First-principles data

At the HSE03 level, the (100) surface plane of MgZn2SSe2 (space group I-4m2) (d_slab = 6.0 Å) (remark: doubtful: it includes the strain energy of another functional's geometry) shows a γ_surf of 0.45 J/m^2. According to PBEsol, the (100) surface plane of Mg8In3 (space group C2/m) (d_slab = 4.8 Å) has a γ_surf of 0.79 J/m^2. At the WC level, the (0001) surface plane of Mg3BN3 (space group P6_3/m) (d_slab = 8.9 Å) (remark: doubtful: it includes the strain energy of another functional's geometry) shows a γ_surf of 0.74 J/m^2. According to PBEsol, the (100) surface of Sc5GeTe5 (space group C2/m) (6.0 Å film) has a γ_surf of 1.08 J/m^2. According to rigid-ion Morse (force field), the (110) surface of Sc2Zr2O7 (space group C2/m) (10.6 Å film) (remark: doubtful: the cells may differ in a second way, such as a distortion that only some of them made, so their differences needn't come from the stated change) has a γ_surf of 0.50 J/m^2. According to r²SCAN, the (100) surface plane of Au3Al2 (space group Pnma) (d_slab = 17.9 Å) has a γ_surf of 1.32 J/m^2. According to r²SCAN, the (100) surface plane of ScHfIr2 (space group I4/mmm) (d_slab = 8.8 Å) has a γ_surf of 1.94 J/m^2. According to PBEsol, the (11-20) surface of Y2ScN3 (space group P-3m1) (6.7 Å film) has a γ_surf of 2.19 J/m^2. According to HSE06, the (101) surface plane of Zr4IrPt (space group P4/mcc) (d_slab = 6.3 Å) (remark: doubtful: it includes the strain energy of another functional's geometry) has a γ_surf of 1.86 J/m^2. At the SevenNet-0 (machine-learned potential) level, the (010) surface of Bi3SbTe2 (space group C2/c) (13.9 Å film) shows a γ_surf of 0.15 J/m^2. According to r²SCAN, the (100) surface plane of Rb2AgPS4 (space group P-1) (d_slab = 11.5 Å) has a γ_surf of 0.28 J/m^2. According to MACE-MPA-0 (machine-learned potential), the (110) surface plane of Ca4ZnAl (space group P4/mmm) (d_slab = 13.0 Å) has a γ_surf of 0.56 J/m^2.